adsorbate-free Cu(100), surface Cu atom (bonded to 8 Cu, and to O of the adsorbate; 0.1 Å above the adsorbate-free surface's top heavy atom; one of 4 alike) beside reacted N2O (split into N2 (on Cu) and O (on Cu)), coverage 0.99 per nm² / r²SCAN+rVV10 (remark: other products may be lower) / shortest Cu–Cu bond length: 2.48 angstrom / Cu-Cu bond length (max): 2.61 angstrom / Cu–O bond length to the adsorbate: 1.97 angstrom